With r2SCAN, we obtain for tin(IV) pyrophosphate in P2$_{1}$/c, #14 a ΔH$_{f}$ of -2.23 eV per atom.
Calculations on Al$_{3}$AgY$_{3}$Ge$_{2}$ in P-62m, #189 with r2SCAN yield a ΔH$_{f}$ of -0.68 eV per atom.